DFT-r2SCAN predicts that ZnO (space group F-43m) has a ΔHf of -1.6 eV/atom. Experimentally, ZnO (zincite, P63mc) has a formation enthalpy of -348.3 kJ/mol, or -1.805 eV/atom (298 K).
r²SCAN+rVV10 gives scheelite calcium tungsten oxide a ΔHf of -2.9 eV/atom. When it is measured, the formation enthalpy is -1645.2 kJ/mol, or -2.8419 eV/atom (scheelite, 298.15 K).
DFT-r2SCAN gives MgNb15N20 (space group Cm) (spin-unpolarized) a ΔHf of -1.2 eV/atom.
r²SCAN+rVV10 predicts that CdAl3Sb3Te (space group R3m) has a ΔHf of -0.3 eV/atom.
r²SCAN+rVV10 predicts that Mn2Rh (space group I4/mmm) has a ΔHf of -0.4 eV/atom.
DFT-r2SCAN gives CaZr2N3 (space group Pnma) a ΔHf of -1.8 eV/atom.
r²SCAN+rVV10 predicts that NiTe (nickel monotelluride) (space group P4/nmm) has a ΔHf of -0.2 eV/atom. As measured, NiTe (P63/mmc) has a formation enthalpy of -38 kJ/mol (298 K).
DFT-r2SCAN gives Gd3BiO3 (space group C2/m) a ΔHf of -3.0 eV/atom.
r²SCAN+rVV10 predicts that In2GeSe (space group I-42d) has a ΔHf of -0.3 eV/atom.
r²SCAN+rVV10 gives K2BaNb2O7 (space group I4/mmm) a ΔHf of -2.9 eV/atom.
DFT-r2SCAN predicts that ZrNiHg (space group Cmcm) has a ΔHf of -0.4 eV/atom.
r²SCANh predicts that In4SnSe8 (space group R3m) has a ΔHf of -0.6 eV/atom.
r²SCAN+U gives LiTi2O4 (space group P-1) a ΔHf of -3.0 eV/atom.
DFT-HSE06 gives CaLaGa3O7 (space group Cmm2) a ΔHf of -2.5 eV/atom.
DFT-r2SCAN predicts that LaPd2P2 (space group I4/mmm) has a ΔHf of -1.1 eV/atom.
r²SCAN+rVV10 gives ordered CdSe0.5S0.5 (space group P3m1) a ΔHf of -0.8 eV/atom.
DFT-r2SCAN gives Ca4Mg3 (space group R-3) a ΔHf of 0.0 eV/atom.
DFT-r2SCAN predicts that La8YbHf15Ir16 (space group P-4m2) has a ΔHf of -0.9 eV/atom.
r²SCAN+rVV10 predicts that GeSbSe (space group C2/m) has a ΔHf of -0.1 eV/atom.
DFT-r2SCAN gives Cs3Au2 (space group Pnma) a ΔHf of -0.3 eV/atom.
DFT-r2SCAN predicts that PtGe64 (space group R-3m) has a ΔHf of 0.0 eV/atom.
DFT-r2SCAN gives Mn3Sn2 (space group Pnma) a ΔHf of -0.1 eV/atom.
r²SCAN+rVV10 predicts that Sr4Nb3O10 (space group I4/mmm) has a ΔHf of -3.1 eV/atom.
DFT-r2SCAN predicts that Sm4PdO7 (space group P-1) has a ΔHf of -3.2 eV/atom.
r²SCAN+rVV10 predicts that cubic disodium tungstate has a ΔHf of -2.4 eV/atom. When it is measured, the formation enthalpy is -370.2 kcal/mol, or -2.293 eV/atom (298 K).
DFT-r2SCAN gives Ta2FeAl3 (space group Pbcm) a ΔHf of -0.4 eV/atom.
r²SCAN+rVV10 gives Cu3Mn3Te8 (space group R-3m) a ΔHf of -0.3 eV/atom.
DFT-r2SCAN predicts that simple hexagonal elemental tin has a ΔHf of 0.1 eV/atom. Experiment gives Sn (gray, Fd-3m) a formation enthalpy of -0.5 kcal/mol (298 K).